Simulation summary

Crystal  Symmetry  Case  Method  Remark  Result  lab value
Sc2InC  R-3m  Zn substituting for In, 1 in 7  MACE-MPA-0 (machine-learned potential)  -  substitution energy E_sub 0.6 eV  -
Ti2FeIr  #123  -  PBEsol+DMFT  -  max. long-lived d moment (PM state) 0.622 μB; largest instantaneous d-shell magnetic moment 1.775 μB  -
HfPt2Au  P4/mmm  -  OFR2  doubtful: it includes the strain energy of another functional's geometry  E_form -0.9 eV atom⁻¹  -
FeCoAs  #189  iron-site ruthenium (Ru_Fe), substitution level 1/9  DFT (r2SCAN)  -  DOS near EF (about ±0.4 eV) 0.636 states/eV per atom; spin polarization P close to the Fermi level -33.76 %; net spin magnetic moment per cell 25.28 μB; max. atomic spin moment ms 2.853 μB  -
Ca2SnS4  Ama2  neutral S interstitial, 28-atom cell  hybrid DFT (HSE06)  -  computed max. energy gap near EF 3.164 eV; computed HOMO-LUMO gap 3.164 eV  undoped Ca2SnS4 (orthorhombic): band gap = 2.32 eV
Au5Cu  #123  (110) surface, slab thickness = 4.0 Å  DFT (r2SCAN)  -  γ_surf 1.2 J m⁻²  -
BaPb2S3  P-3m1  P substituting for S (next to 3 Ba and 3 Pb), 8.33% P  N12  doubtful: the moment doesn't fit the electron count, so bands are partly filled on this k-mesh  net spin magnetic moment per cell 0.667 μB; max. atomic spin moment ms 0.088 μB  -
Sb2Se2Te  #160  antimony-site beryllium (Be_Sb) (next to 3 Se and 3 Te), Be doping level: 12.5%  hybrid DFT (HSE06)  -  computed max. energy gap near EF 0.608 eV; computed HOMO-LUMO gap 0.000 eV  -